trigonal KPu2I6 (space group P-31m) by r2SCAN+U → magnetic moment on the plutonium atom 5.31 μB, magnetic moment on the iodine atom -0.04 μB
monoclinic C4H8Cl3NO (space group Cc) by r2SCAN+rVV10 → N quadrupolar coupling magnitude 3.88 MHz, highest zero-field quadrupole resonance frequency of the N nuclei 3.00 MHz
SrAg2Te2 (space group P-3m1) by r2SCAN+rVV10 → energy separation ΔE to the next valence band 0.00 eV
monoclinic Y2AgSn (space group P21/m) by r²SCAN → mean atomic volume 26.3 Å3/atom
tetragonal Rb2NiAuBr6 (space group I4/mmm) by r2SCAN+U+rVV10 → effective mass of holes in the a–b plane 0.31 m₀
orthorhombic CoHPO3·H2O (space group Pca21) by r2SCAN+U+rVV10 → number of 3d electrons per cobalt atom in filled states 7.2, centre of gravity of the occupied Co 3d states with respect to the top of the valence band -2.35 eV, number of 1s electrons per hydrogen atom in filled states 0.6, centre of gravity of the occupied H 1s states with respect to the top of the valence band -6.01 eV, number of 3p electrons per phosphorus atom in filled states 1.4, centre of gravity of the occupied P 3p states with respect to the top of the valence band -6.13 eV
tetragonal Ni5SiSb (space group P4/mmm) by r²SCAN → Drude plasma frequency 3.80 eV, Fermi velocity vF (rms) 3.84 ×10⁵ m/s, ρλ 14.0 ×10⁻¹⁶ Ω m², ħω_p,min 3.77 eV, highest plasma frequency ωp in any direction 3.81 eV, ρλ along the most favorable axis 14.0 ×10⁻¹⁶ Ω m²
hexagonal InHf4N2S (space group P-6m2) by r²SCAN → ρλ figure of merit along the worst transport axis 38.8 ×10⁻¹⁶ Ω m²
W2RuB2 (space group Immm) by r²SCAN → electric field gradient Vzz at B -0.42 ×10²¹ V/m², quadrupole asymmetry parameter for boron 0.18, B quadrupolar coupling magnitude 0.411 MHz, highest zero-field quadrupole resonance frequency of the B nuclei 0.207 MHz
Sr4PdIr2O9 (space group P1) by r²SCAN → effective mass of electrons 13.00 m₀
monoclinic K3NaHf2O6 (space group C2/m) by r²SCAN → E_form -2.78 eV atom⁻¹
rhombohedral YBi(BO3)2 (space group R-3) by r²SCAN → number of 4d electrons per yttrium atom in filled states 1.1, centre of gravity of the occupied Y 4d states with respect to the top of the valence band -3.66 eV, number of 6s electrons per bismuth atom in filled states 1.9, centre of gravity of the occupied Bi 6s states with respect to the top of the valence band -8.16 eV, number of 6p electrons per bismuth atom in filled states 1.2, centre of gravity of the occupied Bi 6p states with respect to the top of the valence band -4.27 eV
CaMg2Ga6 (space group P6/mmm) by r²SCAN → mean atoms-in-molecules (AIM) charge on Ca 1.32 e, mean atoms-in-molecules (AIM) charge on Mg 1.55 e, mean atoms-in-molecules (AIM) charge on Ga -0.73 e
orthorhombic Cs5SiAs3 (space group Pnma) by r2SCAN+rVV10 → bandgap pressure coefficient αP 23.3 meV/GPa, computed hydrostatic deformation potential of the gap (dE_g/dlnV) -0.41 eV, bulk modulus 17.5 GPa
hexagonal Y6RuGa2 (space group P-62m) by r²SCAN → interband imaginary permittivity ε″ at 0.5 eV 60, interband imaginary permittivity ε″ at 0.75 eV 42, interband imaginary permittivity ε″ at 1 eV 34, interband imaginary permittivity ε″ at 1.25 eV 29, interband imaginary permittivity ε″ at 1.5 eV 23, interband imaginary permittivity ε″ at 2 eV 13
rhombohedral K4SnBr6 (space group R-3c) by r2SCAN+rVV10 → number of 3p electrons per potassium atom in filled states 6.0, centre of gravity of the occupied K 3p states with respect to the top of the valence band -13.19 eV, number of 5s electrons per tin atom in filled states 1.9, centre of gravity of the occupied Sn 5s states with respect to the top of the valence band -4.89 eV, number of 5p electrons per tin atom in filled states 1.5, number of 4p electrons per bromine atom in filled states 5.6